{"formula": "defect-free O site near the all-amorphous interface of HfO2 on InGa3Zn2O8", "case": "2.6 Å into the amorphous InGa3Zn2O8 from interface 2, total charge +1, reaction: O-H → H on another O, sought towards the channel's middle", "xc": "HISS + transition-state theory with a kT/h prefactor", "remark": "one path at one site in one model; not checked against measurements", "log10 of the zero-point-corrected forward rate per second (at 125 °C)": 6.6, "log10 of the zero-point-corrected forward rate per second (at 400 °C)": 9.4}
{"formula": "trivalent silicon defect bonded to three oxygen atoms near the SiO2/Si(001) interface in model 2", "case": "2.6 Å into the amorphous SiO2 from interface 1, total charge 0, reaction: Si• + NH3 → Si-NH2 + H", "xc": "LC-ωPBE + transition-state theory with a kT/h prefactor", "remark": "one path at one site in one model; the released atom ends up bonded, not free; an end point may not be fully relaxed; a higher saddle may be missing; more than one step, with one saddle converged; not checked against measurements", "log10 of the zero-point-corrected forward rate per second (at 125 °C)": 7.1, "log10 of the zero-point-corrected forward rate per second (at 400 °C)": 9.7}
{"formula": "intact Hf–O bond near the amorphous HfO2/amorphous In3GaZn2O8 interface", "case": "1.7 Å into the amorphous HfO2 from interface 2, total charge 0, reaction: Hf-O + H2 → Hf-H + H-O", "xc": "HISS + transition-state theory with a kT/h prefactor", "remark": "one path at one site in one model; not checked against measurements", "log10 of the zero-point-corrected forward rate per second (at 125 °C)": -3.4, "log10 of the zero-point-corrected forward rate per second (at 400 °C)": 3.5, "log10 of the zero-point-corrected reverse rate per second (at 125 °C)": 5.8, "log10 of the zero-point-corrected reverse rate per second (at 400 °C)": 9.0}
{"formula": "an O vacancy near the interface of amorphous HfO2 on amorphous SiO2", "case": "5.4 Å into the amorphous SiO2 from interface 1, total charge 0, reaction: Si-Si + H2 → Si-H + H-Si", "xc": "HSE06 + transition-state theory with a kT/h prefactor", "remark": "one path at one site in one model; not checked against measurements", "log10 of the zero-point-corrected forward rate per second (at 125 °C)": -31.0, "log10 of the zero-point-corrected forward rate per second (at 400 °C)": -12.9}
{"formula": "Ge2Si≡Si• center near the interface of HfO2/SiO2 with Si0.75Ge0.25(001) coherently strained to Si", "case": "0.6 Å into the Si0.75Ge0.25 from interface 4, the lower (001) face of Si0.75Ge0.25 against SiO2, total charge 0, reaction: Si-H → H in one of that atom's back bonds", "xc": "RPBE + transition-state theory with a kT/h prefactor", "remark": "one path at one site in one model; the same calculation in HSE06 missed its lab check", "log10 of the zero-point-corrected forward rate per second (at 125 °C)": -3.9, "log10 of the zero-point-corrected forward rate per second (at 400 °C)": 3.2, "log10 of the zero-point-corrected reverse rate per second (at 125 °C)": 10.6, "log10 of the zero-point-corrected reverse rate per second (at 400 °C)": 11.7}
{"formula": "regular Si-O bond near the interface of SiO2 on Si0.75Ge0.25(001) strained to Si", "case": "0.6 Å into the Si0.75Ge0.25 from interface 1, total charge 0, reaction: Si-O + H2 → Si-H + H-O", "xc": "r2SCAN+rVV10 + transition-state theory with a kT/h prefactor", "remark": "one path at one site in one model; the reactants have a lower arrangement; not checked against measurements", "log10 of the zero-point-corrected forward rate per second (at 125 °C)": -16.7, "log10 of the zero-point-corrected forward rate per second (at 400 °C)": -4.4}
{"formula": "O vacancy in the vicinity of the a-InGaZnO4/a-SiO2 interface (model no. 2)", "case": "1.3 Å into the amorphous InGaZnO4 from interface 2, total charge +2, reaction: H in the O vacancy + H on a nearby anion → the vacancy + H2", "xc": "HSE06 + transition-state theory with a kT/h prefactor", "remark": "one path at one site in one model; the reactants have a lower arrangement; not checked against measurements", "log10 of the zero-point-corrected forward rate per second (at 125 °C)": 9.5, "log10 of the zero-point-corrected forward rate per second (at 400 °C)": 11.1}
{"formula": "near-interface trivalent silicon (two N back bonds, one O back bond), Si2N2O on Si(001)", "case": "3.4 Å into the amorphous Si2N2O from interface 2, total charge 0, reaction: Si• + H2 → Si-H + H", "xc": "HISS + transition-state theory with a kT/h prefactor", "remark": "one path at one site in one model; the released atom ends up bonded, not free; an end point may not be fully relaxed; not checked against measurements", "log10 of the zero-point-corrected forward rate per second (at 125 °C)": 4.4, "log10 of the zero-point-corrected forward rate per second (at 400 °C)": 8.1}
{"formula": "Si dangling bond back-bonded to three N atoms near the interface of Si3N4 on the polar faces of GaN", "case": "5.1 Å into the amorphous Si3N4 from interface 2, the N face, (000-1), of GaN against Si3N4, total charge 0, reaction: Si-H + HF → Si-F + H2", "xc": "HSE06 + transition-state theory with a kT/h prefactor", "remark": "one path at one site in one model; not checked against measurements", "log10 of the zero-point-corrected forward rate per second (at 125 °C)": -7.6, "log10 of the zero-point-corrected forward rate per second (at 400 °C)": 1.0, "log10 of the zero-point-corrected reverse rate per second (at 125 °C)": 4.6, "log10 of the zero-point-corrected reverse rate per second (at 400 °C)": 8.2}
{"formula": "trivalent carbon defect bonded to three silicon atoms near the interface of SiO2 on the polar faces of 4H-SiC", "case": "0.8 Å into the 4H-SiC from interface 2, the C face, (000-1), of 4H-SiC against SiO2, total charge 0, reaction: C-H → bare C + H on a nearby anion", "xc": "HSE06 + transition-state theory with a kT/h prefactor", "remark": "one path at one site in one model; this method missed its lab check", "log10 of the zero-point-corrected forward rate per second (at 125 °C)": -19.8, "log10 of the zero-point-corrected forward rate per second (at 400 °C)": -6.2}
{"formula": "O vacancy near the interface of HfO2/SiO2 on the (110) surface of Si", "case": "1.9 Å into the amorphous SiO2 from interface 1, the upper (110) face of Si against SiO2, total charge 0, reaction: Si-Si + H2 → Si-H + H-Si", "xc": "RPBE + transition-state theory with a kT/h prefactor", "remark": "one path at one site in one model; not checked against measurements", "log10 of the zero-point-corrected forward rate per second (at 125 °C)": -9.6, "log10 of the zero-point-corrected forward rate per second (at 400 °C)": -0.2, "log10 of the zero-point-corrected reverse rate per second (at 125 °C)": -14.1, "log10 of the zero-point-corrected reverse rate per second (at 400 °C)": -2.8}
{"formula": "a regular Ga-O bond near the interface of amorphous Al2O3 on amorphous In3GaZn2O8", "case": "0.4 Å into the amorphous Al2O3 from interface 1, total charge 0, reaction: Ga-O + HF → Ga-F + H-O", "xc": "r2SCAN+rVV10 + transition-state theory with a kT/h prefactor", "remark": "one path at one site in one model; not checked against measurements", "log10 of the zero-point-corrected forward rate per second (at 125 °C)": 9.8, "log10 of the zero-point-corrected forward rate per second (at 400 °C)": 11.3}